Computed values

crystal & space group & theory & remark & mixing enthalpy with respect to P4/mmm LaNb$_2$Ru$_3$ and P4/mmm LaTa$_2$Ru$_3$ [meV/atom] \\
\hline
tetragonal La$_2$Ta$_3$NbRu$_6$ & #107 & GGA-PBEsol & doubtful: the cell and its end members may not have kept one structure & -0.615 \\